Calculated properties

Compound & Space group & System & Functional & Hole mass (harmonic mean over directions) [m_e] & Energy relative to the unstrained cell [meV/atom] & Uniaxial stress, positive in tension [GPa] \\
\hline
WHfLi₂O₆ & R3, #146 & under uniaxial strain of +3.6% in the [0001] direction & PBE & 1.947 & 8.543 & 7.252 \\